Computed values

* Ag₄Te₂S (C2/m, monoclinic): DFT-r2SCAN free-carrier plasma frequency 1.87 eV, root-mean-square Fermi velocity 4.45 ×10⁵ m/s, bulk resistivity × electron mean free path 66.5 ×10⁻¹⁶ Ω m², plasma frequency along the direction where it is lowest 1.13 eV, maximum plasma frequency 2.20 eV, figure of merit ρλ along the optimal transport axis 51.9 ×10⁻¹⁶ Ω m²
* Ba₂MgSnS₅ (Cmc2₁, orthorhombic): r²SCAN+rVV10 mean Bader atomic volume of barium 25.7 Å3, mean Bader atomic volume of magnesium 6.3 Å3, mean Bader atomic volume of tin 17.9 Å3, mean Bader atomic volume of sulfur 31.5 Å3
* Cs₂LiCl₃ (Cmcm, orthorhombic): r²SCAN+rVV10 energy above the convex hull 9 meV atom⁻¹, cohesive energy (E_coh) 3.45 eV/atom, ρ 3.42 g cm⁻³
* NbFeIr (Imma, orthorhombic): DFT-r2SCAN normalized volume derivative of the magnetic moment, (V/M)(dM/dV) 1.47, bulk modulus −V(∂P/∂V) 237 GPa
* Ca₂CoPt₃Ge₄ (P4̄m2, tetragonal): DFT-r2SCAN germanium 4p occupation number per atom 3.1, germanium 4p band centre (filled states only, Fermi level at zero) -3.77 eV
* Sr2Pd6P (C2/m): DFT-r2SCAN calculated band gap 0.00 eV
* Hf₄FeGa₃ (Pmm2, orthorhombic): DFT-r2SCAN hafnium 5d occupation number per atom 3.0, hafnium 5d band centre (filled states only, Fermi level at zero) -1.84 eV, iron 3d occupation number per atom 6.8, iron 3d band centre (filled states only, Fermi level at zero) -2.01 eV, gallium 4s occupation number per atom 1.0, gallium 4s band centre (filled states only, Fermi level at zero) -6.97 eV
* Hf₂TiNi₃ (Pmmn, orthorhombic): DFT-r2SCAN 450 nm reflectance 48 %, 550 nm reflectance 51 %, 633 nm reflectance 52 %, 650 nm reflectance 52 %